Simulation summary

| Crystal | System | Functional | Largest F-Sn-S angle [degrees] |
|---|---|---|---|
| gaseous SnF4(SMe2)⁻ | doublet, anion of: (dimethyl sulfide)tetrafluorotin | ωB97X-D3(BJ) | 173 |